When the gas-phase reaction HfCp2Cl2 + SiH(OSiH3)3 → Hf(Si(OSiH3)3)CpCl2 + CpH (second reactant: a molecular model of a hydride; surface modeled: silica) is calculated with transition-state theory with Eckart tunneling on ωB97M-V//ωB97X-D3(BJ) (remark: not checked against measurements), the log10 of the reaction probability per collision (100 °C, high-pressure limit) is -41.0, the log10 of the reaction probability per collision (200 °C, high-pressure limit) is -33.8, the log10 of the reaction probability per collision (300 °C, high-pressure limit) is -29.1 and the log10 of the reaction probability per collision (400 °C, high-pressure limit) is -25.8.
When the reaction Hf(NO3)4 → HfN4O12* (with its ring open) at a full inhibitor layer of acetylacetone (enol) (bound by Hacac → C5H7O2* + ½ H2; 2.7 per nm²), less one molecule per cell, on clean Cu(111) (lateral cell area 1.48 nm², under 10 Pa of gas) is calculated with transition-state theory on rev-vdW-DF2//r²SCAN+rVV10 (remark: not checked against measurements; an upper limit; with estimated vibrations), the log10 of the reaction probability per collision (250 °C) is 0.0.